DFT results

crystal; symmetry; case; theory; remark; Eb of interstitial O to the vacancy (no ZPE, Eb > 0 for attraction) [eV]; O–vacancy binding energy (relative to interstitial O, positive for attraction, with r2SCAN ZPE correction) [eV]
Ta5N6; P63/mcm; O bound to the Ta vacancy, the lowest of the inequivalent Ta sites, O next to 2 Ta and 4 N; PBEsol on rescaled r2SCAN geometries; "not checked against measurements; the real crystal is probably full of vacancies, unlike this ideal one; includes the vacancy's move to another kind of site; a site further from the vacancy may bind it more"; -0.07; -0.06